1. reaction HCl* → Cl* + H* on Al/Ni-terminated NiAl(110) precovered with 8.5 O per nm², surface cell area 0.94 nm²: rev-vdW-DF2 (remark: the barrier may be too high, as the path starts above the reactants' lowest state; the surface itself rearranges; the layer rearranges into a higher form than its reference, and a lower one may exist) Cl–H distance in the transition state, breaking bond 1.38 angstrom, ν_imag of the transition state (magnitude, slab frozen) 35 cm-1, net atomic Bader charges summed over the adsorbate in the transition state -0.15 e, zero-point energy correction to the forward activation energy -0.04 eV
2. C in place of one Ti atom 0.2 Å below the TiN(100) surface, carbon relaxes away from the ideal site: r2SCAN+rVV10 on rescaled rev-vdW-DF2 geometries (remark: the same calculation in rev-vdW-DF2 missed its lab check on pure metals; a host atom moved far off its site; reference state: run without spin, though it may be magnetic) impurity segregation energy, E(this site) − E(same site type 4.2 Å deep) -2.39 eV
3. CHCCH(a) → CHCC(a) + H(a) on the Mo(111) facet: harmonic transition-state theory on RPBE//rev-vdW-DF2 log10 of the forward rate constant in s⁻¹ at 200 °C 7.2, log10 of the forward rate constant in s⁻¹ at 300 °C 8.3, log10 of the forward rate constant in s⁻¹ at 400 °C 9.1, log₁₀(k_−1/s⁻¹), reverse step, per site with θ = 1 for each reacting adsorbate, T = 300 °C 4.8
4. rutile SnO2 (space group P42/mnm), Ca on Sn's site, charge -2, no free-carrier scattering, 1e20 defects/cm³, averaged over directions: r2SCAN + T-matrix and Boltzmann transport (remark: this method missed its lab check on dopants that give free carriers; the defect's scattering is probably a little low) phonon heat conductivity at a temperature of 200 K 57.4 W/(m·K), phonon heat conductivity at a temperature of 400 K 28.0 W/(m·K), phonon heat conductivity at a temperature of 600 K 18.6 W/(m·K)